1. tetragonal Sc2AlCu (P4/mmm): PBEsol (remark: doubtful: it includes the strain energy of another functional's geometry) alloy formation enthalpy from the Pm-3m parent compounds ScCu and ScAl 35.18 meV atom⁻¹